{"formula": "rock-salt ThC", "sg": "Fm-3m", "xc": "HSE06 with spin-orbit coupling", "magnitude of the HSE06 energy of the closest Weyl/Dirac node relative to the Fermi level [eV]": 0.02, "HSE06 separation of the Weyl nodes closest to the Fermi level [Å⁻¹]": 0.00, "smallest band gap on a k-space sphere around the Weyl or Dirac node closest to the Fermi level (HSE06) [eV]": 0.164, "base-10 logarithm of the electron carrier concentration per cubic centimeter at 300 K, calculated with the HSE06 hybrid functional": 21.0}